Simulation summary

The (001) surface of ZnAg6Au5 (Immm, No. 71) (film thickness 18.1 Å) was studied in BEEF-vdW (remark: doubtful), where its density of states within about 0.2 eV of the Fermi energy equals 0.297 states/eV per atom.

Ga3In3As2Sb4 (Pmm2, No. 25) was studied in r2SCAN+D3(BJ), where its calculated energy separation between the highest filled and lowest empty states equals 0.016 eV.

Within r2SCAN+SOC, a neutral P-site vacancy (site 3 of 4) in Nb5TaAs2P4 (P1, No. 1) (48-atom simulation cell, with respect to the elemental phases) (remark: doubtful: it includes the strain energy of another functional's geometry) is found to have an E_form of 4.47 eV.

Within DFT-HSE06, the (110) surface of MgCuP (F-43m) (10.2 Å film) is found to have a valence band maximum below the vacuum level of 4.23 eV.

HfNiAl5 (P4/mmm) was studied in DFT-PBEsol, where its average volume per atom equals 15.8 Å3/atom.

Cs2TaBrCl3I2 (Fmm2) was studied in r2SCAN+SOC, where its E_f equals -1.66 eV/atom.

Within AM05, AgAuMg2 (Fm-3m, No. 225) is found to have a density of states within about 0.4 eV of the Fermi energy of 0.278 states/eV per atom.

Within r2SCAN+rVV10, a neutral Sc vacancy in ScTi2VO6 (R3) (40-atom cell, from the pure elements) (remark: doubtful: it includes the strain energy of another functional's geometry) is found to have an E_form of 3.78 eV.

Within PET-OMAD-S (machine-learned potential), YScTa2Ir4SbP3 (Pm) is found to have a bulk modulus of 155 GPa.

Within DFT-HSE06, Ag3ScCa2 (P4/mmm, No. 123) is found to have a density of states within about 0.4 eV of the Fermi energy of 0.589 states/eV per atom.

Within r2SCAN+rVV10, neutral Pb on the Te site (site 2 of 2) in Pb4SeTe3 (Cmmm, No. 65) (32-atom simulation cell) (remark: doubtful: the moment doesn't fit the electron count, so bands are partly filled on this k-mesh) is found to have a total magnetization of the cell of 1.475 μ_B and a maximum local spin moment of 0.394 μ_B.

Ti2CoS4 (C2/m, No. 12) was studied in MACE-MPA-0 (machine-learned potential), where its average volume per atom equals 15.9 Å3/atom.